First-principles data

Formula, Space group, Theory, Mean electron mass [m_e]
C₁₂H₁₀Br₂Te, #80, r2SCAN+rVV10, 2.80
KZnNpS₃, #63, r2SCAN+rVV10, 0.48
columbite CoNb₂O₆, -, r2SCAN+U, 3.00
Lu2GeI2, R-3m, r2SCAN+rVV10, 0.35